Within rev-vdW-DF2//r²SCAN+rVV10, the reaction InCl3(N2H4)2* + 3 H* (on O) → In vacancy holding 3 H + InCl3(N2H4)2(g) at a top In atom (originally bonded to 5 O) on bare bixbyite In2O3(111) (1.78 nm² cell) (remark: not checked against measurements; a state may be metastable) is found to have a desorption energy of the etch product of 2.87 eV. The reaction Y(TMEDA)* + 3 F* → Y vacancy + YF3(TMEDA)(g) (TMEDA = tetramethylethylenediamine) at a top Y atom (originally bonded to 8 F) on YF3(010) (1.66 nm² cell) was studied in rev-vdW-DF2//r²SCAN+rVV10 (remark: not checked against measurements), where its desorption energy of the etch product equals 4.54 eV. The reaction HfI3* + F* → Hf vacancy + HfFI3(g) at a top Hf atom (originally bonded to 6 F) on amorphous HfF4 (1.39 nm² cell) was studied in r²SCAN+rVV10 (remark: not checked against measurements; a state may be metastable; one site of one small amorphous model), where its desorption energy of the etch product equals 2.58 eV. Within rev-vdW-DF2//r²SCAN+rVV10, the reaction Cu(C2H5)* + Cl* → Cu vacancy + CuCl(C2H5)(g) at a top Cu atom (originally bonded to 4 Cl) on (001) facet of CuCl2 (1.67 nm² supercell) (remark: not checked against measurements; a lower magnetic state may exist; a state may be metastable; an electron also moves, which the equation doesn't show; its electronic state is in doubt) is found to have a desorption energy of the etch product of 3.19 eV. Within r²SCAN+rVV10, the reaction Li(CH3)* → Li vacancy + Li(CH3)(g) at a top Li atom (originally bonded to 5 F) on (100) facet of LiF (1.18 nm² supercell) (remark: not checked against measurements) is found to have a desorption energy of the etch product of 3.17 eV. Within r²SCAN+rVV10, the reaction Al(acnac)3* + 3 H* (on O) → Al vacancy holding 3 H + Al(acnac)3(g) (acnac = 4-iminopent-2-en-2-olate) at a top Al atom (originally bonded to 3 O) on bare alpha-Al2O3(0001) (1.37 nm² supercell) (remark: not checked against measurements; a state may be metastable; crowded by its periodic images) is found to have a desorption energy of the etch product of 4.99 eV. Within HSE06-D3(BJ)//r²SCAN+rVV10, the reaction Mg(CF3COO)2* → Mg vacancy + Mg(CF3COO)2(g) at a top Mg atom (originally bonded to 5 Cl) on (10-14) facet of MgCl2 (1.56 nm² supercell) (remark: not checked against measurements) is found to have a desorption energy of the etch product of 3.13 eV. Within RPBE//r²SCAN+rVV10, the reaction AlH* + 2 F* → Al vacancy + AlHF2(g) at a top Al atom (originally bonded to 5 F) on α-AlF3(11-20) slab (1.39 nm² supercell) (remark: not checked against measurements) is found to have a desorption energy of the etch product of 2.16 eV. The reaction Zn(HCOO)* + Cl* → Zn vacancy + ZnCl(HCOO)(g) at a top Zn atom (originally bonded to 4 Cl) on (100) face of ZnCl2 in the δ phase (1.82 nm² supercell) was studied in rev-vdW-DF2//r²SCAN+rVV10 (remark: not checked against measurements), where its desorption energy of the etch product equals 2.49 eV. Within RPBE//r²SCAN+rVV10, the reaction Hf(py)* + 4 Cl* → Hf vacancy + HfCl4(py)(g) (py = pyridine) at a top Hf atom (originally bonded to 4 O and 3 Cl) on Cl-terminated m-HfO2(-111) (9.2 Cl nm⁻²) (1.31 nm² supercell) (remark: not checked against measurements; includes the strain of a crowded layer; may include a rearrangement of the surface) is found to have a desorption energy of the etch product of 0.00 eV. The reaction Mg(hfac)* + F* → Mg vacancy + MgF(hfac)(g) at a top Mg atom (originally bonded to 5 F) on (110) facet of MgF2 (1.58 nm² supercell) was studied in HSE06-D3(BJ)//r²SCAN+rVV10 (remark: not checked against measurements), where its desorption energy of the etch product equals 5.59 eV. The reaction CoH* + Cl* → Co vacancy + CoHCl(g) at a top Co atom (originally bonded to 5 Cl) on (10-14) facet of CoCl2 (1.49 nm² supercell) was studied in RPBE//r²SCAN+rVV10 (remark: not checked against measurements; a structure isn't fully relaxed; another spin state is close in energy), where its desorption energy of the etch product equals 1.23 eV.